First-principles data

Crystal	Space group	Theory	Result
tetragonal Ti-In-Ga compound Ti$_{2}$InGa	P4/mmm	TPSS	average DOS within approximately ±0.2 eV of the Fermi level 0.723 states/eV per atom; average electron speed at the Fermi level 3.330 10⁵ m/s
rhombohedral Ga$_{4}$B$_{3}$P$_{7}$	R3	MACE-MPA-0 (machine-learned potential)	elastic modulus C$_{44}$ 42.51 GPa; Voigt-Reuss-Hill Poisson ratio ν$_{VRH}$ 0.279; theoretical Vickers hardness (H$_{v}$, empirical model) 7.175 GPa; longitudinal wave velocity of the polycrystalline aggregate 6.364 km s⁻¹; aggregate shear-wave velocity V$_{S}$ 3.525 km s⁻¹; Debye temperature derived from elastic moduli 460.3 K
trigonal Hf$_{2}$Zr$_{3}$N$_{4}$ (hafnium zirconium nitride)	P$\bar{3}$m1	r2SCAN	lattice parameter along the a axis 3.220 Å; c 13.21 Å; crystal density 9.608 g/cm3; ⟨d$_{NN}$⟩ 2.266 Å; shortest Hf nearest-neighbour distance 2.228 Å; longest Hf bond length in the first coordination shell 2.252 Å
rhombohedral caesium niobate	R3m	HSE06	enthalpy of formation -2.37 eV/atom